Computed values

epitaxial Pt strained to the in-plane lattice of Mg(0001) (1 ML coverage) was studied in r2SCAN+rVV10, where its work function (WF) equals 4.91 eV, its shortest interfacial bond length to substrate Mg equals 2.57 angstrom, its abs(m_s) per atom in the topmost layer, Hirshfeld partitioning equals 0.00 Bohr magnetons and its surface-layer d-band centre with respect to the Fermi level equals -2.09 eV.

A C atom (in CO; bonded to O, and to Ir of the surface) of reacted COS (split into CO (on Ir) and S (on Ir)) on pristine Ir(111) (at a coverage of 0.98/nm²) was studied in PBEsol ΔSCF on r2SCAN+rVV10 geometries (remark: its lab check passed, but had no case like this; other products may be lower), where its carbon 1s electron binding energy below the Fermi level after calibration against a single experimental peak equals 286.15 eV.

Within r2SCAN-D4//ωB97X-D3(BJ), the gas-phase dissociative electron attachment e⁻ + Hhfac → hfac⁻ + H (parent molecule: hexafluoroacetylacetone (enol), hfac: the neutral radical of the hexafluoroacetylacetonato ligand) (remark: not checked against measurements) is found to have a thermodynamic threshold energy at 0 K of 0.09 eV.

Within PBE0-D3(BJ)/SMD//B3LYP-D4, the Ge–H bond-breaking reaction between the HF2⁻ anion and the Ge model cluster GeH(GeH3)2-H with water as solvent (no further explicit waters, etchant at 1 mol/L, direct path with no adduct) (remark: this method missed its lab check; with so few waters the separated reactants lie too high, so the etchant seems too reactive) is found to have a ΔG_RC relative to isolated reactants (T = 25 °C) of 26.1 kJ/mol, a relative Gibbs free energy of the TS for Ge–F formation, Ge–H cleavage and H transfer at 25 °C (separated reactants = 0) of 124.6 kJ/mol and a Gibbs free energy change from the separated reactants to the product complex at 25 °C of 37.4 kJ/mol.

gaseous ZrEt(OMe)3 was studied in PBE0-D3(BJ), where its Zr-C bond length (central atom to ligand) equals 2.242 angstrom, its Zr-O bond length (central atom to ligand) equals 1.922 angstrom, its IAO partial charge of the central Zr atom equals 1.55 e and its QTAIM atomic charge q(Zr) at the central atom equals 2.51 e.

an M-phase (P21/c) Hf0.5Zr0.5O2 (-111) film with 5 layers of metal ions and vacuum on both sides (alternating planes of hafnium and zirconium, 2 by 1 cell, pristine surfaces) was studied in r2SCAN+rVV10 (remark: not checked against measurements), where its mean Bader charge of the cations in cation layer 1, counted inward from the surface and averaged over the two faces equals 2.63 e, its mean Bader charge of the cations in cation layer 2, counted inward from the surface and averaged over the two faces equals 2.67 e and its mean Bader charge of the cations in cation layer 3, counted inward from the surface and averaged over the two faces equals 2.67 e.

One H2 molecule in densified non-crystalline SiO2 (deepest energy well in a single cell, centered 2.7 Å from the closest atom of the undisturbed matrix, with a closest contact of 2.47 Å between H and O) was studied in PBE0-D3(BJ) on r2SCAN+rVV10 geometries (remark: not checked against measurements; the glass is a bond-switching model), where its solution energy (relative to the free gas, negative if bound) equals -0.10 eV.

Within LAK ΔSCF on r2SCAN geometries, an In atom (with a share of the trapped electrons; neighbours O at 2.14, 2.24, 2.27 and 2.31 Å; nearest metal Zn at 2.80 Å; 2.67 Å from the defect) at interstitial H (charge -1; as a hydroxyl; nearest metals In at 2.3 Å, Zn at 2.4 Å, In at 2.5 Å, Zn at 2.5 Å and In at 2.7 Å) in amorphous In-Ga-Zn-O (In:Ga:Zn = 4:1:1) (remark: not checked against measurements; a learned potential made the glass; it may ionize in a larger cell; metals trap two of the electrons, and in HSE06 such forms are almost never as stable as charge +1; without the cell's charged background, about 0.2 eV higher per unit of positive charge) is found to have a XPS chemical shift ΔE_b of the In 3d level relative to its mean in the defect-free film of -0.67 eV.

The initial uptake of tricarbonyl(cycloheptatriene)molybdenum after the inhibitor butanethiol (100 Pa; a full layer wherever it stays) on bare TiN(100) surface versus an amorphous SiO2 surface with 4.1 OH per nm² (precursor pressure of 10 Pa) was studied in transition-state theory on optB88-vdW//r2SCAN+rVV10 (no better than guessing on published processes) (remark: r2SCAN+rVV10 missed its lab check on sticking probabilities; first steps on ideal surfaces, not a film's selectivity; one patch of a glass that a learned potential made; the limits are for a further step that takes 1 s or no time; the slab has a lower form; this approach missed its lab check on selectivity; uptake on SiO2 may be too low; uptake on TiN(100) may be too low), where its lower end of the estimated range of log10 of the TiN(100) versus SiO2 uptake-rate ratio at 150 °C equals -65.4, its lower end of the estimated range of log10 of the TiN(100) versus SiO2 uptake-rate ratio at 250 °C equals -51.4, its lower end of the estimated range of log10 of the TiN(100) versus SiO2 uptake-rate ratio at 350 °C equals -43.5, its upper limit of the common logarithm of the ratio of the uptake rate on the (100) surface of TiN to that on SiO2 at 150 °C equals -61.7, its upper limit of the common logarithm of the ratio of the uptake rate on the (100) surface of TiN to that on SiO2 at 250 °C equals -47.8 and its upper limit of the common logarithm of the ratio of the uptake rate on the (100) surface of TiN to that on SiO2 at 350 °C equals -38.4.

Within ωB97M-V//ωB97X-D3(BJ), the gas-phase reaction WCl5 + Si(NH2)4 → W(NH2)Cl4 + SiCl(NH2)3 (second reactant: a molecular model of an amino group; surface modeled: silicon nitride) (remark: not checked against measurements; strong spin-orbit coupling is left out) is found to have a heat of reaction ΔH at 298 K of -68.8 kJ/mol, a ΔG of reaction at 100 °C and 1 bar of -77.1 kJ/mol, a ΔG of reaction at 200 °C and 1 bar of -79.5 kJ/mol, a ΔG of reaction at 300 °C and 1 bar of -82.0 kJ/mol and a ΔG of reaction at 400 °C and 1 bar of -84.5 kJ/mol.

Mo on Al's site in InAl7N8 (Cm) (an ordered alloy, on the 4b site with 4 N neighbours at a mean 1.90 Å) was studied in DD-RSH-CAM, where its minimum Mo–N interatomic distance in charge state 0 equals 2.03 angstrom, its magnitude of the Mo displacement from its lattice site for defect charge 0 equals 0.08 angstrom, its minimum Mo–N interatomic distance in charge state -1 equals 2.10 angstrom and its magnitude of the Mo displacement from its lattice site for defect charge -1 equals 0.09 angstrom.

Within r2SCAN+rVV10, single Cu atom on free-standing monolayer 1H-WSe2 with a single W vacancy (adatom arriving from the upper side, at its relaxed position) (remark: this method missed its lab check) is found to have a z − z_mid, with z_mid the mid-plane of the sheet of 0.24 angstrom.

Within r²SCAN, a freestanding 0.67-nm-thick (110)-oriented thin film of elemental rhodium (Fm-3m, cubic) (number of atomic layers: 5, T: 300 K, transport axis: [1-10]) (remark: not checked against measurements; magnetic here, unlike the bulk, perhaps spuriously; functionals differ widely on its moments) is found to have a conductance per unit width in the ballistic limit (Fermi energy shifted by -0.2 eV) of 15.3 G₀/nm, a conductance per unit width in the ballistic limit (Fermi energy shifted by -0.1 eV) of 14.4 G₀/nm, a conductance per unit width in the ballistic limit (Fermi energy shifted by +0.1 eV) of 13.6 G₀/nm and a conductance per unit width in the ballistic limit (Fermi energy shifted by +0.2 eV) of 14.6 G₀/nm.

Within HSE, F on Sb's site in zinc-blende InSb (F-43m) is found to have a minimum F–In interatomic distance in charge state +2 of 2.23 angstrom, a magnitude of the F displacement from its lattice site for defect charge +2 of 1.05 angstrom, a minimum F–In interatomic distance in charge state 0 of 2.25 angstrom and a magnitude of the F displacement from its lattice site for defect charge 0 of 1.21 angstrom.

Within rev-vdW-DF2, an atomic P overlayer on CsCl-type RuSi(110) terminated by both Ru and Si (supercell area of 0.97 nm²) is found to have an eΦ at an adsorbate coverage of 1.0 per nm² of 5.17 eV, a Bader net charge per adsorbed species (mean) at 1.0/nm² of -0.50 e, an eΦ at an adsorbate coverage of 4.1 per nm² of 5.22 eV, a Bader net charge per adsorbed species (mean) at 4.1/nm² of -0.28 e, an eΦ at an adsorbate coverage of 6.2 per nm² of 5.25 eV and a Bader net charge per adsorbed species (mean) at 6.2/nm² of -0.27 e.

Within r²SCAN, the O_i-B_Si associate in 4H-carborundum (P63mc, hexagonal) (4H host, defect of charge -1 at the Si site having 4 C atoms between 1.89 and 1.90 Å away) is found to have a q_Bader(C) for one atom 1.8 Å from the defect center of -2.56 e, a q_Bader(C) for one atom 2.0 Å from the defect center of -1.52 e, a mean Bader charge on 2 C atoms at 2.1 Å from the defect centre of -2.61 e, a q_Bader(Si) for one atom 2.5 Å from the defect center of 2.70 e, a mean Bader charge on 2 Si atoms at 2.9 Å from the defect centre of 2.75 e and a mean Bader charge on 3 Si atoms at 3.1 Å from the defect centre of 2.76 e.